Computed values

We ran r²SCAN+rVV10 on sphalerite-structure ZnO:(Na,Sc) with 8.33 at.% Na and 8.33 at.% Sc relative to all cations (relaxed lattice parameters and positions (zero stress), one Zn40Na4Sc4O48 SQS, no configurational averaging) and found that its effective coordination number of O is 3.9 and its mean bond length of O is 1.977 Å.

We ran r²SCAN+rVV10 on Zn-doped polar orthorhombic Hf0.5Zr0.5O2 (Pca2₁) with Zn on 3.12% of cation sites and charge-compensating vacancies on 1.56% of O sites (epitaxially strained to the (001) plane of the polar phase at -2% biaxial strain, in its own lowest-energy orientation, single Zr16Hf15ZnO63 SQS) and found that its effective coordination number of O is 3.4 and its mean bond length of O is 2.130 Å.

When polar orthorhombic (Pca21) Hf0.5Zr0.5O2 with Ca on 6.25% of the cation sites and compensating vacancies on 3.12% of the O sites (clamped to the polar phase's (001) plane at -2% biaxial strain, in its own lowest orientation, one quasi-random Hf15Zr15Ca2O62 cell) is calculated with r²SCAN+rVV10, the effective coordination number of O is 3.3 and the mean bond length of O is 2.132 Å.

When antipolar orthorhombic (Pbca) HfO2 with Al on 6.25% of the cation sites, Gd on 6.25% of the cation sites and compensating vacancies on 3.12% of the O sites (stress-free, one quasi-random Hf28Al2Gd2O62 cell) is calculated with r²SCAN+rVV10, the effective coordination number of O is 3.3 and the mean bond length of O is 2.111 Å.

When ZrO2 + 3.12 at.% Ba + 3.12 at.% Mo (cation basis), orthorhombic Pbca, antipolar (relaxed lattice parameters and positions (zero stress), one Zr30BaMoO64 SQS, no configurational averaging) is calculated with r²SCAN+rVV10, the effective coordination number of O is 3.3 and the mean bond length of O is 2.138 Å.

When Zn0.67Mg0.33O in the flat-layer P6_3/mmc-type hexagonal structure (planarity imposed), cation sites 4.17% occupied by In and 2.08% vacant for charge neutrality (relaxed lattice parameters and positions (zero stress), one Zn29Mg16In2O48 SQS, no configurational averaging) is calculated with r²SCAN+rVV10, the effective coordination number of O is 4.6 and the mean bond length of O is 2.036 Å.

We ran r²SCAN+rVV10 on sphalerite-structure ZnO:(Na,In) with 4.17 at.% Na and 4.17 at.% In relative to all cations (relaxed lattice parameters and positions (zero stress), one Zn44Na2In2O48 SQS, no configurational averaging) and found that its effective coordination number of O is 3.9 and its mean bond length of O is 1.974 Å.

When zinc blende Zn0.67Mg0.33O with Ce on 2.08% of the cation sites and compensating vacancies on 2.08% of the cation sites (stress-free, one quasi-random Zn30Mg16CeO48 cell) is calculated with r²SCAN+rVV10, the effective coordination number of O is 3.9 and the mean bond length of O is 1.969 Å.

We ran r²SCAN+rVV10 on Ba:Hf0.5Zr0.5O2 in the antipolar Pbca phase, 3.12 cation% Ba, with compensating V_O on 1.56% of O sites (epitaxially strained to the (001) plane of the polar phase at -3% biaxial strain, in its own lowest-energy orientation, single Zr16Hf15BaO63 SQS) and found that its effective coordination number of O is 3.3 and its mean bond length of O is 2.130 Å.

When polar orthorhombic (Pca21) HfO2 with Al on 6.25% of the cation sites and Nb on 6.25% of the cation sites (clamped to the polar phase's (001) plane at +2% biaxial strain, in its own lowest orientation, one quasi-random Hf28Al2Nb2O64 cell) is calculated with r²SCAN+rVV10, the effective coordination number of O is 3.2 and the mean bond length of O is 2.106 Å.

We ran r²SCAN+rVV10 on Y-doped polar orthorhombic Hf0.5Zr0.5O2 (Pca2₁) with Y on 12.5% of cation sites and charge-compensating vacancies on 3.12% of O sites (epitaxially strained to the (111) plane of the polar phase at +2% biaxial strain, in its own lowest-energy orientation, single Hf14Zr14Y4O62 SQS) (remark: the best-oriented polar phase is strongly distorted) and found that its effective coordination number of O is 3.3 and its mean bond length of O is 2.155 Å.

We ran r²SCAN+rVV10 on polar orthorhombic (Pca21) Hf0.5Zr0.5O2 with Sr on 6.25% of the cation sites and compensating vacancies on 3.12% of the O sites (clamped to the polar phase's (001) plane at +2% biaxial strain, in its own lowest orientation, one quasi-random Hf15Zr15Sr2O62 cell) and found that its effective coordination number of O is 3.2 and its mean bond length of O is 2.140 Å.

We ran r²SCAN+rVV10 on rock salt Zn0.67Mg0.33O with La on 8.33% of the cation sites and compensating vacancies on 4.17% of the cation sites (stress-free, one quasi-random Zn26Mg16La4O48 cell) and found that its effective coordination number of O is 5.1 and its mean bond length of O is 2.118 Å.

When tetragonal (P42/nmc) HfO2 with Y on 12.5% of the cation sites and W on 6.25% of the cation sites (stress-free, one quasi-random Hf26Y4W2O64 cell) is calculated with r²SCAN+rVV10 (remark: the tetragonal cell is distorted, and is tetragonal only on average), the effective coordination number of O is 3.2 and the mean bond length of O is 2.123 Å.

We ran r²SCAN+rVV10 on Ba-Ta co-doped Pbcn HfO2 (6.25 cat.% Ba, 12.5 cat.% Ta) (relaxed lattice parameters and positions (zero stress), one Hf26Ta4Ba2O64 SQS, no configurational averaging) and found that its effective coordination number of O is 2.7 and its mean bond length of O is 2.072 Å.